the reaction CH2* + O* → CH* + OH* on Ru(10-11) by r2SCAN+rVV10//rev-vdW-DF2 (remark: the same calculation in rev-vdW-DF2 missed its lab check) => ΔE‡ from the separately adsorbed reactants 1.13 eV
elementary step MoCl₂* + H* → MoCl* + HCl* on Mo(111) by optB88-vdW//rev-vdW-DF2 (remark: the same calculation in rev-vdW-DF2 missed its lab check; only an estimate, as no saddle converged; a reactant or product has no intact minimum) => ΔE‡ from the separately adsorbed reactants 3.17 eV